At the r²SCAN-D4/SMD//B3LYP-D4 level, the aqueous-phase reaction between CH3C(O)OOH and Si(OH)3(SiF3) forming CH3COOH and Si(OH)3(OSiF3) (purely implicit solvation in pure water, undissociated molecules at 1 M) (remark: checked against only a few measurements) shows a change in Gibbs energy on reaction at 25 °C of -569.5 kJ mol⁻¹. At the DLPNO-CCSD(T)/CBS//B3LYP-D4 plus ωB97M-V/SMD solvation level, the aqueous-phase reaction between HBr and AlCl2(PH2)(H2O) forming PH3 and AlBrCl2(H2O) (purely implicit solvation in pure water, undissociated molecules at 1 M) (remark: checked against only a few measurements) shows a change in Gibbs energy on reaction at 25 °C of -115.5 kJ mol⁻¹. At the DLPNO-CCSD(T)/CBS//B3LYP-D4 plus ωB97M-V/SMD solvation level, the aqueous-phase reaction between SiF3(SiH2CH3) and HF forming SiH3(CH3) and SiF4 (purely implicit solvation in pure water, undissociated molecules at 1 M) (remark: checked against only a few measurements; the continuum hydrates HF too weakly) shows a change in Gibbs energy on reaction at 25 °C of -133.0 kJ mol⁻¹. At the r²SCAN-D4/SMD//B3LYP-D4 level, the aqueous-phase reaction between HF and Ge(GeH3)2(OGeH3)2 forming GeF(GeH3)(OGeH3)2 and GeH4 (purely implicit solvation in pure water, undissociated molecules at 1 M) (remark: checked against only a few measurements; the continuum hydrates HF too weakly) shows a change in Gibbs energy on reaction at 25 °C of -57.6 kJ mol⁻¹. At the PBE0-D3(BJ)/SMD//B3LYP-D4 level, the aqueous reaction SiF3(SiH2PH2) + H2O2 → SiF3(OSiH2PH2) + H2O (undissociated molecules at 1 mol/L in pure water, no explicit solvent) (remark: checked against only a few measurements) shows a change in Gibbs energy on reaction at 25 °C of -512.5 kJ mol⁻¹. At the DLPNO-CCSD(T)/CBS//B3LYP-D4 plus ωB97M-V/SMD solvation level, the reaction of Si(OH)(CH3)(OSiH3)2 with H3PO4 in aqueous solution to form CH4 and Si(OH)(OSiH3)2(OP(O)(OH)2) (purely implicit solvation in pure water, undissociated molecules at 1 M) (remark: checked against only a few measurements) shows a change in Gibbs energy on reaction at 25 °C of -94.1 kJ mol⁻¹. According to DLPNO-CCSD(T)/CBS//B3LYP-D4 plus ωB97M-V/SMD solvation, the aqueous-phase reaction between H2O2 and SiF(OH)(OSiH3)2 forming SiF(OH)(OOH)(OSiH3) and SiH3(OH) (purely implicit solvation in pure water, undissociated molecules at 1 M) (remark: checked against only a few measurements) has a change in Gibbs energy on reaction at 25 °C of 35.6 kJ mol⁻¹. According to ωB97M-V/SMD//B3LYP-D4, the aqueous reaction NH2OH + H16OSi10 (SMILES O[Si]12[SiH2][SiH]3[SiH2][SiH]([SiH2][SiH]([SiH2]3)[SiH2]1)[SiH2]2) → H19NO2Si10 (SMILES NO[Si]1(O)[SiH2][SiH]2[SiH2][SiH]([SiH3])[SiH2][SiH]([SiH2]2)[SiH2]1) (purely implicit solvation in pure water, undissociated molecules at 1 M) (remark: checked against only a few measurements) has a change in Gibbs energy on reaction at 25 °C of -50.4 kJ mol⁻¹ and an electronic reaction energy of -85.5 kJ mol⁻¹.